Computed values

| Crystal | Space group | Theory | Remark | Electron band mass [m_0] |
|---|---|---|---|---|
| Sr<sub>2</sub>BiTaO<sub>6</sub> | R-3 | DFT-LDA | doubtful | 0.82 |
| MgInAlO<sub>4</sub> | R3m | DFT (PBE) | - | 0.30 |